{"formula": "SnGe2", "sg": "I4/mmm", "xc": "MACE-MPA-0 (machine-learned potential)", "remark": "doubtful: it relaxed to a cell whose proportions differ from the given one's by over 8%", "heat of formation [eV atom⁻¹]": 0.22}